## cubic TaPtGa (F4̄3m, no. 216), He interstitial
r²SCAN results
binding energy of one added He atom: -1.35 eV
volume that one added He atom takes up: 2.7 Å³
change of the cell's net moment with one He atom added: 0.00 μB